DFT results

Na2BaSe2 [Pnma] by r2SCAN+rVV10 -> average volume per atom 28.6 Å³/atom
SnTl$_{4}$Se$_{3}$S [P-1] by hybrid DFT (HSE06) -> calculated band gap 1.62 eV
VCoB3 [Cmcm] by DFT (r2SCAN) -> magnetic moment 0.00 Bohr magnetons per atom
PbSbF5 [Amm2] by PBE0 -> average volume per atom 16.6 Å³/atom
GdNi4P2 [P42/mnm] by r2SCAN+rVV10 -> magnetic moment 0.00 Bohr magnetons per atom
FeHgRbF$_{6}$ [F-43m] by r2SCAN+U -> magnetic moment 0.00 Bohr magnetons per atom
WLa$_{2}$O$_{6}$ [Ccce] by DFT (PBE) -> magnetic moment 0.00 Bohr magnetons per atom
RhAuRb$_{2}$I$_{6}$ [P2$_{1}$/c] by r2SCAN+rVV10 -> magnetic moment 0.00 Bohr magnetons per atom